{"formula": "In4PAs2Sb", "sg": "I-4", "xc": "HSE", "calculated electronic band gap [eV]": 0.45}
{"formula": "BaNiO3", "sg": "P63mc", "case": "+3% uniaxial strain along [11-20], other dimensions held", "xc": "r²SCAN", "remark": "doubtful; without LO-TO splitting", "ω_max(Γ) [cm^-1]": 639}
{"formula": "Ga2AlP2Sb", "sg": "P3m1, trigonal", "case": "at 1.5 GPa", "xc": "PET-MAD-S 1.6 (machine-learned potential)", "atomic volume [A^3/atom]": 22.5}
{"formula": "BaScZn2Ge2", "sg": "P-3m1, trigonal", "xc": "GGA-PBEsol", "C33 [GPa]": 75.03, "C44 [GPa]": 45.03, "Drude plasma energy ħω_p averaged over directions [eV]": 3.571, "unscreened plasma energy in the basal plane [eV]": 4.091, "orientationally averaged ρλ figure of merit [10⁻¹⁶ Ω m²]": 19.75, "ab-plane ρ × λ [10⁻¹⁶ Ω m²]": 15.63}
{"formula": "LaCo2NiCu2", "sg": "Cccm, orthorhombic", "xc": "r²SCAN", "remark": "doubtful: the average over energy may be far from the value at the Fermi level itself, and can even change the other way", "average DOS within approximately ±0.4 eV of the Fermi level [states/eV per atom]": 0.603}
{"formula": "Zr4PdAu", "sg": "I422", "case": "on the lattice of Zr4PdCu", "xc": "GGA-PBEsol", "minimum optical phonon frequency ω_min at the Γ point (imaginary modes negative) [cm^-1]": 99.50}
{"formula": "CaPtSn", "sg": "P4/nmm, tetragonal", "xc": "r²SCAN", "atomic volume [A^3/atom]": 24.5}
{"formula": "Cd2CoSn", "sg": "P6_3/mmc, hexagonal", "xc": "MACE-MPA-0 (machine-learned potential)", "G_Hill [GPa]": 31.86, "VRH-averaged elastic modulus E [GPa]": 84.42, "C11 [GPa]": 130.1, "C12 [GPa]": 80.08, "C13 [GPa]": 46.83, "C33 [GPa]": 121.0}
{"formula": "TiTaZn4", "sg": "P4/mmm, tetragonal", "xc": "HSE", "average DOS within approximately ±0.2 eV of the Fermi level [states/eV per atom]": 0.327, "G_Hill [GPa]": 65.37, "VRH-averaged elastic modulus E [GPa]": 165.1, "C11 [GPa]": 202.4, "C12 [GPa]": 76.23, "C13 [GPa]": 85.53}
{"formula": "Pt5Ag", "sg": "Cmmm, orthorhombic", "case": "in the Pt5Cu lattice", "xc": "HISS+SOC", "calculated electronic band gap [eV]": 0.00}
{"formula": "CaTiCu2", "sg": "P4/mmm, tetragonal", "xc": "HSE", "net magnetization [Bohr magnetons per atom]": 0.23}
{"formula": "CuGaO2", "sg": "I-42d, tetragonal", "xc": "r²SCAN", "calculated electronic band gap [eV]": 0.00, "expt.": "CuGaO2 (phase not stated): optical gap 3.6 eV (direct absorption edge, at F and L points)"}